HCl-treated amorphous Al2O3 (bare before treatment, 7.2 HCl/nm² adsorbed), surface unit cell of 1.11 nm² | r2SCAN+rVV10 (remark: a rebuilt layer, which a real surface needn't reach; from a provisional projection; one patch of a glass that a learned potential made) | ICOHP_avg,before of retained O–Al back bonds for surface O that ends up bonded to 1 added H -6.70 eV | post-modification mean ICOHP of surviving back bonds to Al at surface O bonded to 1 added H -5.41 eV
an adlayer of atomic Si on Mo(111), 1.2 nm² cell | rev-vdW-DF2 | integral formation energy per adsorbate at 17.5 nm⁻², SiH4(g)/H2(g) references -0.92 eV
amorphous In-Ga mixed oxide with a molar In-to-Ga ratio of 1:1, Ga atom (bonded to 4 O; 2.42 Å from the defect) at an O vacancy holding two H (charge +2; as one H on metal and a hydroxyl; the missing O was bonded to 1 In and 2 Ga; nearest metals Ga at 1.8 Å, Ga at 1.9 Å, In at 2.4 Å, Ga at 3.4 Å and In at 3.8 Å) | HSE06 on r2SCAN geometries (remark: such values missed their lab check; a learned potential made the glass) | ⁷¹Ga quadrupolar coupling constant C_Q -25.1 MHz
the gas-phase ion-pair formation e⁻ + AlOF2 → AlOF⁺ + F⁻ + e⁻ | r2SCAN-D4//ωB97X-D3(BJ) (remark: not checked against measurements) | minimum energy thermochemically required for the reaction at 0 K 11.97 eV
an isolated pair of neutral Na and Ir atoms, lowest electronic state found, head-on collision, by centre-of-mass energy | scalar-relativistic CCSD(T) (remark: not checked against measurements; lacks spin-orbit coupling, which matters here) | apsis of the collision at 1 eV 1.882 Å | apsis of the collision at 3 eV 1.746 Å | apsis of the collision at 10 eV 1.501 Å | apsis of the collision at 30 eV 1.254 Å | apsis of the collision at 100 eV 0.997 Å
amorphous Si3N4 with 4.3 NH2 and 4.3 NH per nm², reaction N-H* + HfCp(NMe2)3 → N-Hf(C5H5)(NMe2)2* + HNMe2 (HfCp(NMe2)3 = (cyclopentadienyl)tris(dimethylamido)hafnium) at a full inhibitor layer of butyltrihydroxysilane (bound by Si(nBu)(OH)3 + NH2* → SiC4H11O3* + NH3; 3.4 per nm²), less one molecule per cell,, 1.16 nm² cell, gas at 10 Pa | transition-state theory on rev-vdW-DF2//r2SCAN+rVV10 (remark: not checked against measurements; an unconfirmed saddle; its edge-sharing tetrahedra may be unusually reactive; one patch of a glass that a learned potential made; the reference layer relaxed to a lower form; the slab has a lower form; with estimated vibrations) | log10 of net reaction events per site per second at 150 °C, disregarding competing reactions -22.6 | log10 of net reaction events per site per second at 250 °C, disregarding competing reactions -19.1 | log10 of net reaction events per site per second at 350 °C, disregarding competing reactions -16.7
amorphous InGaZnO4 (cooled at 270 K/ps), O atom (bonded to 1 In, 1 Ga and 1 Zn; to 2 In, 1 Ga and 1 Zn without the defect; 3.99 Å from the defect) at an O vacancy holding two H (charge +2; as one H on metal and a hydroxyl; the missing O was bonded to 2 Ga and 1 Zn; nearest metals Ga at 1.8 Å, Zn at 1.9 Å, Ga at 2.4 Å, In at 2.8 Å and Zn at 3.6 Å) | HSE06 on r2SCAN geometries (remark: such values missed their lab check; a learned potential made the glass; includes a lasting rearrangement of the glass) | ¹⁷O C_Q 4.22 MHz
the gas-phase reaction ZrBr4 → ZrBr3 + Br | ωB97M-V//PBE0-D3(BJ) (remark: not checked against measurements) | BDE_298 391.9 kJ mol⁻¹ | ΔG_rxn at 298 K and 1 bar 348 kJ mol⁻¹ | ΔG_rxn at 500 K and 1 bar 317 kJ mol⁻¹ | ΔG_rxn at 700 K and 1 bar 286 kJ mol⁻¹
PdCd (P4/mmm), r²SCAN geometry | r2SCAN + SOC + Boltzmann transport with a constant relaxation time (remark: the same calculation in r2SCAN missed its lab check on Hall coefficients for a constant mean free path; the mean Hall coefficient's sign depends on the scattering that is assumed) | weak-field ordinary Hall coefficient at 295 K with the magnetic field along the a axis -0.381 ×10⁻¹⁰ m³/C | initial slope dρ_H/dB of the ordinary Hall resistivity at 295 K for B ∥ c (negative if electron-like) 0.946 ×10⁻¹⁰ m³/C | direction-averaged ordinary low-field Hall coefficient R_H at 295 K (negative for electrons) 0.061 ×10⁻¹⁰ m³/C
otherwise clean Si(001)-2x1 strained in plane by −3.0%, reaction SiH2* → SiH* + H* (decomposition of an adsorbed fragment; the group's H moves to a surface Si atom that is bonded to its site) bridging neighbouring atoms of two dimers in one row (Si and Si), surface cell area 2.22 nm² | rev-vdW-DF2//r2SCAN+rVV10 (remark: r2SCAN+rVV10 missed its lab check on barriers; a spin crossing wasn't calculated; a state with two lone dangling bonds may have a lower, spin-polarized form) | barrier height 0.75 eV
gas-phase oxidative addition of SiH4 to Pt(PF3)3 to form PtH(SiH3)(PF3)3 | ωB97M-V on a saddle from the learned potential OrbMol-v2 (remark: not checked against measurements; DFT didn't confirm this saddle) | relative electronic energy of the singlet TS for step 2 of 2 (separated reactants taken as zero) -29.0 kJ mol⁻¹
bare Ru(0001), reaction Ru(cymene)(chd) → C16H21Ru* + H* (by C-H scission; Ru(cymene)(chd) = (1,3-cyclohexadiene)(p-cymene)ruthenium) at a full inhibitor layer of butanethiol (bound by BuSH → C4H9S* + ½ H2; 5.7 per nm²), less one molecule per cell,, 1.57 nm² cell | r2SCAN+rVV10 (remark: an unconfirmed saddle) | d(C–H) of the reacting pair at the TS 1.60 Å | d(H–Ru) of the reacting pair at the TS 1.71 Å | d(C–Ru) of the reacting pair at the TS 2.37 Å
gaseous NiF(dmamp), name: (1-dimethylamino-2-methyl-2-propoxo)fluoronickel | r2SCAN-D4//ωB97X-D3(BJ) (remark: not checked against measurements) | vertical IE 8.03 eV | IE_ad 7.62 eV | AEA 0.68 eV | vertical photodetachment energy of the anion 1.07 eV
α-cristobalite SiO2(101) with 4.9 single silanols per nm², band of the Hf-O stretch of OH bonded to Hf (the 3rd highest in wavenumber of 3 such; 2 modes per cell) at the reacting site before the step Hf-O-H* + SiCl4 → Hf-O-SiCl3* + HCl (earlier: HfCl4 binds at O-H and loses Cl as HCl, then H2O replaces the grafted group's Cl with OH, releasing HCl (three times)), 1.6 nm² cell | PBEsol | average bond length for the stretching mode 2.024 Å
chlorinated monoclinic HfO2(-111), with 9.2 Cl per nm², reaction Hf* + Cl* + HI(g) → HfI* + HCl(g) at a top Hf atom (originally bonded to 4 O and 3 Cl), 1.31 nm² cell | RPBE//r2SCAN+rVV10 (remark: not checked against measurements; includes the strain of a crowded layer; may include a rearrangement of the surface) | energy change on ligand uptake -1.62 eV
calcium-doped wurtzite Zn0.67Mg0.33O (8.33% of cation sites), 0 GPa, Zn28Mg16Ca4O48 quasirandom supercell, single configuration | r2SCAN (remark: not checked against measurements) | static relative permittivity ε_r normal to c at constant strain 7.32 | static dielectric constant along c at fixed strain 8.57